At the DFT (PBEsol) level, the band of the Si-N stretch of N bonded to two C and Si (mixed with the symmetric N-C stretch of CH3 bonded to N; motion of the slab's own bonds; one mode per cell) at the reacting site after the step SiMe3(NMe2) → SiMe3* + NMe2* on bare α-quartz SiO2(0001) reconstructed with surface Si-O-Si bridges (A_cell = 1.4 nm²) (remark: such values missed their lab check in r2SCAN+rVV10; the product may have lower forms; less sure, as it couples to atoms that were held) shows a harm. freq. of 686 cm⁻¹.
At the r²SCAN+rVV10 level, the band of the O-H stretch of OH bonded to Ga (one mode per cell) at the reacting site after the step O-SiH2(NHtBu)* + H2O → O-SiH2(OH)* + tBuNH2 (earlier: SiH2(NHtBu)2 binds at O-H and loses NHtBu as tBuNH2) on amorphous InGaZnO4 slab bearing 6.9 OH per square nanometer of surface (A_cell = 1.2 nm²) (remark: such values missed their lab check in r2SCAN+rVV10; one small patch, and a learned potential made the glass; the product may have lower forms) shows a harm. freq. of 3795 cm⁻¹, a 0→1 transition wavenumber (Morse oscillator estimate) of 3609 cm⁻¹ and a ν̃_harm with H replaced by ²H of 2763 cm⁻¹.
At the PBEsol at r²SCAN's lattice level, As on N's site next to Be on Ga's site in wurtzite GaN (P63mc) (charge +1, Cs symmetry, local vibrational mode: the 2nd highest of 7) (remark: the structure may be metastable in r2SCAN; the structure changed as it relaxed; may lie within the host's longitudinal optical band) shows a harm. freq. of 751 cm⁻¹.
At the DFT (PBEsol) level, the band of the symmetric Si-H stretch of SiH2 bonded to Cl and Ge (one mode per cell) at the reacting site after the step SiH3Cl(g) → SiH2Cl* + H* (at neighbouring atoms of two dimers in one row (bare Si and bare Ge)) on bare silicon (001) surface with a 2×1 reconstruction (A_cell = 2.4 nm²) (remark: the product may have lower forms) shows a harm. freq. of 2140 cm⁻¹.
At the DFT (PBEsol) level, a B substitutional next to interstitial F in germanium (at the measured lattice, charge 0, Cs symmetry, local vibrational mode: the 3rd highest of 4) shows a harmonic frequency calculated in the 64-atom host supercell with one k-point of 545 cm⁻¹.
According to r²SCAN+rVV10, the band of the wag of NH2 bonded to Hf and Si (the 3rd highest in wavenumber of 3 such; one mode per cell) at the reacting site after the step N-H* + HfCl4 → N-HfCl3* + HCl on β-Si3N4(0001) with NH2 and NH coverages of 6.0 and 6.0 nm⁻² (A_cell = 1.5 nm²) (remark: such values missed their lab check in r2SCAN+rVV10; the product may have lower forms; less sure, as it couples to atoms that were held) has a harm. freq. of 743 cm⁻¹.
According to rev-vdW-DF2, the band of the symmetric Mo-F stretch of F bonded to Mo (one mode per cell) at the reacting site before the step O-MoF5* + H2O → O-MoF4(OH)* + HF (earlier: MoF6 binds at O-H and loses F as HF) on hydroxylated m-HfO2(-111) with 2.3 terminal and 2.3 bridging OH groups per nm² (A_cell = 1.3 nm²) (remark: such values missed their lab check in r2SCAN+rVV10; other bonds also changed, which the equation doesn't show) has a harm. freq. of 672 cm⁻¹.